DFT results

Within MEAM (force field), hcp Ni (P63/mmc) is found to have a ΔE vs. FCC of 20.68 meV atom⁻¹.